- amorphous oxide with a metal composition of In:Ga:Zn = 3:2:1, O atom (of a hydroxyl; neighbours Ga at 1.96 Å (which has 4 O), Zn at 2.07 Å (4 O), Ga at 2.09 Å (4 O); H at 0.980 Å; 0.98 Å from the defect) at interstitial H (charge -1; as a hydroxyl; nearest metals Ga at 2.3 Å, Ga at 2.6 Å, Zn at 2.6 Å, Ga at 2.7 Å and In at 2.9 Å): HSE06 ΔSCF on r2SCAN geometries (remark: a learned potential made the glass; it may ionize in a larger cell; metals trap two of the electrons, and in HSE06 such forms are almost never as stable as charge +1; without the cell's charged background, about 0.2 eV higher per unit of positive charge) ΔE_B(O 1s) with respect to the pristine-film O average 2.40 eV
- amorphous In-Ga-Zn oxide (In:Ga:Zn = 5:1:6), O atom (neighbours Ga at 2.00 Å (which has 5 O), Zn at 2.01 Å (4 O), In at 2.06 Å (4 O), Zn at 2.06 Å (4 O); 1.72 Å from the defect) at an O vacancy (charge +2; the missing O was bonded to 2 In and 2 Zn; nearest metals Zn at 2.2 Å, In at 2.2 Å, Zn at 2.6 Å, In at 2.6 Å and Ga at 3.3 Å): r2SCAN ΔSCF (remark: not checked against measurements; a learned potential made the glass; without the cell's charged background, about 0.2 eV higher per unit of positive charge) ΔE_B(O 1s) with respect to the pristine-film O average 1.24 eV
- amorphous oxide with a metal composition of In:Ga:Zn = 3:1:1, O atom (neighbours In at 2.05 Å (which has 6 O), In at 2.05 Å (6 O), In at 2.11 Å (6 O)), undefected host, quenched structure no. 7: LAK ΔSCF on r2SCAN geometries (remark: not checked against measurements; a learned potential made the glass) ΔE_B(O 1s) with respect to the pristine-film O average -0.23 eV
- SiO₂/4H-SiC(11̄00) interface, O atom (bonded to 1 C at 1.44 Å and 1 Si at 1.62 Å with an angle of 122°; 2.6 Å from the defect's centre; 1.0 Å into the amorphous SiO2 from the interface) at a Si dangling bond (backed by three C) (charge 0; spin moment 1 μB; 0.4 Å into the 4H-SiC from the interface) in a stack: PBEsol ΔSCF on HSE06 geometries (remark: atoms' shifts narrowly missed their lab check; one small model of the interface; the mean of any spin-split line) O 1s binding energy shift relative to the average inside the defect-free amorphous SiO₂ -0.60 eV
- beta-gallia (space group C2/m), H-Hf pair (Hᵢ–Hf_Ga), charge 0, on the Ga site with 6 O at 1.94 to 2.07 Å, atom: O with 2 Ga at 1.86 to 1.87 Å and 1 Hf at 2.05 Å, 2.1 Å from the defect: HSE06 ΔSCF on r2SCAN geometries (remark: such values missed their lab check) O 1s core-level shift relative to the same site in the perfect crystal 0.27 eV, O 1s core-level shift with respect to the site-averaged pristine bulk value 0.40 eV
- amorphous In-Zn oxide (In:Zn = 1:3), O atom (neighbours Zn at 1.90 Å (which has 4 O), Zn at 1.94 Å (4 O), Zn at 1.98 Å (4 O), Zn at 2.25 Å (5 O); 2.56 Å from the defect) at interstitial H (charge -1; as H on metal; nearest metals In at 1.8 Å, Zn at 2.5 Å, Zn at 2.6 Å, Zn at 2.7 Å and Zn at 3.2 Å): HSE06 ΔSCF on r2SCAN geometries (remark: not checked against measurements; a learned potential made the glass; usually not the lowest form at this charge; without the cell's charged background, about 0.2 eV higher per unit of positive charge) ΔE_B(O 1s) with respect to the pristine-film O average -0.74 eV
- a-InGaO (In:Ga = 1:1), O atom (neighbours Ga at 1.82 Å (which has 4 O), In at 2.07 Å (5 O), In at 2.09 Å (6 O)), undefected host, quenched structure no. 7: HSE06 ΔSCF on r2SCAN geometries (remark: not checked against measurements; a learned potential made the glass) ΔE_B(O 1s) with respect to the pristine-film O average 0.09 eV
- O(2×1)/Mo(110) with threefold-hollow adsorption at θ_O = 0.5, O atom (bonded to C and Si, and to Mo of the surface; one of 2 alike) of intact adsorbed Si(OEt)4, surface coverage 0.89 nm⁻²: PBEsol ΔSCF on r2SCAN+rVV10 geometries (remark: not checked against measurements; at best metastable, as a reacted form is lower) core-level O 1s binding-energy shift (relative to O bonded to C and Si in gaseous Si(OEt)4, after adding the adsorbate-free surface's work function) 0.27 eV